Computed values

compound, symmetry, system, method, remark, result, expt.
calcium metaniobate, P-3, -, r2SCAN, -, energy above the lowest-energy combination of other phases 36 meV atom⁻¹, -
Y6FeSb2, P-62m, "wavelength: 555, thickness: 10", "r2SCAN, for the best-conducting or the mean polarisation", above a zero of ε1 at 0.35 eV that is too damped to count, ħω_p of the lowest plasmon (most conductive polarisation or polarisation average) 13.88 eV, -
ZnIn2GeN4, I-4, "temperature: 300, grain: 20", r2SCAN+rVV10, -, lattice contribution to the c-axis thermal conductivity at room temperature from Boltzmann transport theory at the r2SCAN level 38.53 W m⁻¹ K⁻¹, -
ilmenite-type magnesium metastannate, R-3, -, r2SCAN, -, ρ 5.62 g/cm^3; energy above the lowest-energy combination of other phases 9 meV atom⁻¹; energy of cohesion 5.01 eV atom⁻¹, -
SbBrF2, Cmc2_1, -, r2SCAN+D4, -, magnetic moment 0.00 μB/atom, -
Pd3Pt2In3, Cmmm, -, r2SCAN, -, rms Fermi velocity 6.24 10⁵ m/s; a-axis plasma frequency 4.33 eV; ω_p (E ∥ b) 5.01 eV; plasma frequency along the c axis 4.24 eV, -
CuAlF5, C2/c, -, r2SCAN+U+rVV10, -, shear modulus μ 46 GPa; Young modulus 113 GPa, -
zinc tellurite, Pbca, -, HSE06, -, "computed smallest direct band-gap energy E_g,dir 4.87 eV", -
Ba6PdTe3, P-3m1, -, r2SCAN+rVV10, -, bulk modulus K 17 GPa, -
Cd4SeS3, P-43m, "wavelength: 405, thickness: 500, diameter: 20, bias: 1.2, gap: HSE06, bands: semilocal, shift: 0.51", AMSET (on r2SCAN's bands), with an input set by hand, μ_e in the photodiode 332.9 cm²/Vs; μ_p in the photodiode 20.6 cm²/Vs, -
KZnGa3P4, P3m1, -, PBEsol, -, bulk modulus K 59 GPa, -
Al4Ti3SnTa2Nb2O24, Pm, "gap: own, wavelength: 193, period: 100, width: 30, height: 150", "Meep, on r2SCAN with the gap of VASP's r2SCAN", -, extinction ratio of the wire-grid polariser at a wavelength of 193 nm 20.6 dB; wire grid polarizer transmission (193 nm) 33 %, -
LiAl2AsSe2, I-4m2, -, r2SCAN+rVV10, -, magnetic moment 0.00 μB/atom, -
Mg8GeSb, Pmmm, spin-orbit: if heavy, "the bands' velocities (r2SCAN, with PBEsol's spin-orbit correction)", -, "unscreened plasma frequency (r2SCAN, spin-orbit corrected where applicable) 5.28 eV", -
Ca5Al2Sb6, Pbam, -, r2SCAN, -, "computed smallest direct band-gap energy E_g,dir 0.39 eV", "optical gap = 0.65 eV (Ca5Ga2As6 type, optical absorption)"
manganese carbonate, P2/c, -, r2SCAN+U, -, largest local moment 4.28 μB; magnetisation μ_0M 0.00 T; magnetic energy difference ΔE = E_other − E_FM (lowest-energy other order) -8 meV per magnetic atom, "MnCO3 (calcite, R-3c): ordered moment = 5 μB (for Mn)"